Calculated properties

| Compound | Symmetry | System | Theory | Remark | Result |
|---|---|---|---|---|---|
| zinc-blende InP | F-43m | O on P's site next to a vacancy of In, charge -1, spin 1/2, about Cs symmetry, nucleus: In with 4 P at 2.54 to 2.58 Å, 2.55 Å from the atom with the most spin, mean of 2 alike | HSE06 | - | atomic spin population (Voronoi partitioning) 0.005 electrons; s contribution to the site's PAW-sphere spin magnetisation -0.004 electrons; p contribution to the site's PAW-sphere spin magnetisation -0.004 electrons; d-orbital spin population in the atom's PAW sphere 0.010 electrons |
| Re diffusion along the (10-11)[1-210] symmetric tilt grain boundary in hcp Ru | - | - | r2SCAN | this method missed its lab check | energy of substitutional Re relative to the lowest-energy Re configuration there 0.00 eV; relative energy of the substitutional Re–vacancy pair on Ru sites, referenced to the most stable Re state there 1.96 eV |
| gaseous SbCl2(OiPr) | - | name: dichloro(isopropoxo)antimony | binary-encounter-Bethe (BEB) theory on G0W0 levels//ωB97X-D3(BJ) | not checked against measurements | total EI cross section (12 eV) 0.421 Å²; total EI cross section (15 eV) 2.91 Å²; total EI cross section (20 eV) 7.95 Å²; total EI cross section (30 eV) 15.0 Å²; total EI cross section (50 eV) 20.4 Å²; total EI cross section (70 eV) 21.4 Å² |
| the reaction Pt(acac)2(g) + 6 HCOOH(g) → Pt(s) + 16 CO(g) + 13 H2(g) | - | acac: acetylacetonate | ωB97M(2) with measured sublimation enthalpies | the same calculation in ωB97M-V missed its lab check | ΔH(298 K) of reaction 11.92 eV |